When iron trifluoride (FeF3) in P-31c is calculated with r2SCAN+U, the strain ε of the best symmetry-retaining coincidence lattice with Ni(111) is 0.2 %, the area of the smallest cell lattice-matched to nickel (111) to within 2% is 21 Å² and the ε_misfit on Ni(111) (best simple lattice match) is 0.2 %.